DFT results

Compound & Symmetry & System & Method & Remark & Result \\
\hline
Al2ScZn & F-43m & - & WC & doubtful & average Fermi velocity 5.994 10⁵ m/s \\
InZn2 & C2/m & - & r²SCAN & doubtful & average Fermi velocity 15.49 10⁵ m/s \\
ZrPb & Cmcm & - & OFR2 & doubtful & average Fermi velocity 3.198 10⁵ m/s \\
Sc2RhZn & P4/mmm & - & AM05 & doubtful & average Fermi velocity 3.409 10⁵ m/s \\
RhPt3 & P4/mmm & - & r²SCAN & doubtful & average Fermi velocity 3.217 10⁵ m/s \\
CaZrIr2 & P4/mmm & (001) biaxial strain, ε_∥ = -4.5%, ε_⊥ = 0 & r²SCAN & doubtful & average Fermi velocity 7.746 10⁵ m/s \\
L12 PtCu3 & - & at p = 3 GPa & rMS-RPBEl & doubtful & average Fermi velocity 5.406 10⁵ m/s \\
TiZr & P21/m & with the lattice vectors of TiTa & PBEsol & doubtful & average Fermi velocity 2.511 10⁵ m/s \\
SrSn2Bi & P4/mmm & - & WC & doubtful & average Fermi velocity 6.256 10⁵ m/s \\
Pd2GeSi & P4mm & - & HSE06 & doubtful & average Fermi velocity 8.996 10⁵ m/s \\
hcp Cd & - & uniaxial strain ∥ [11-20]: -2.25% & PBEsol & doubtful & average Fermi velocity 12.10 10⁵ m/s; energy difference ΔE with respect to the unstrained lattice 2.002 meV/atom \\
MgAl3 & Pm-3m & - & PBEsol & doubtful & average Fermi velocity 12.77 10⁵ m/s \\
CaY2Ru & P4/mmm & - & MS-B86bl & doubtful & average Fermi velocity 2.912 10⁵ m/s \\
HfNbC2 & R-3m & +2% biaxial strain in the (11-20) plane & HSE06 & - & average Fermi velocity 7.270 10⁵ m/s \\
NiAs-type CrTe & P63/mmc & - & MS-PBEl & doubtful & average Fermi velocity 4.119 10⁵ m/s \\
AuLi3 & Pm-3m & - & SCAN & doubtful & average Fermi velocity 8.136 10⁵ m/s \\
Zr2AgAl & P4/mmm & +1% uniaxial strain along [110] & LDA & - & average Fermi velocity 3.480 10⁵ m/s \\
AuInAg2 & P4/mmm & - & r²SCAN & doubtful & average Fermi velocity 10.15 10⁵ m/s \\
InAl2 & I4/mmm & - & AM05 & doubtful & average Fermi velocity 11.68 10⁵ m/s \\
AgAl3 & Pmmm & - & HSE06 & doubtful & average Fermi velocity 13.65 10⁵ m/s \\
Mg2ZrPd & P4/mmm & - & HSE12 & doubtful & average Fermi velocity 4.477 10⁵ m/s \\
HfAu & P4/nmm & - & LDA & doubtful & average Fermi velocity 4.932 10⁵ m/s \\
ZrIr2In & P4/mmm & - & r²SCAN & doubtful & average Fermi velocity 6.059 10⁵ m/s \\
CaZrCu2 & P4/mmm & on the lattice of CaZrIr2 & HSEsol & doubtful & average Fermi velocity 4.154 10⁵ m/s \\
tetrataenite (NiFe) & - & uniaxial strain ∥ [100]: -1.5% & optPBE-vdW & doubtful & average Fermi velocity 4.418 10⁵ m/s \\
Hf2TaN & Cmmm & - & HISS & doubtful & average Fermi velocity 5.671 10⁵ m/s \\
In3Al & Cmmm & - & PBEsol & doubtful & average Fermi velocity 11.97 10⁵ m/s \\
CaZrCo2 & P4/mmm & with the lattice vectors of CaZrIr2 & rSCAN & doubtful & average Fermi velocity 3.168 10⁵ m/s \\
LuIn2Al & P4/mmm & - & HSE06 & doubtful & average Fermi velocity 5.317 10⁵ m/s \\
Ba2PdCu & R3m & - & HSE06 & doubtful & average Fermi velocity 4.483 10⁵ m/s \\
Ni2CuGa & P4/mmm & +4.5% [110]/[001] shear strain & r²SCAN & doubtful & average Fermi velocity 3.957 10⁵ m/s \\
ScIn2Al & P4/mmm & - & vdW-DF2 & doubtful & average Fermi velocity 5.581 10⁵ m/s \\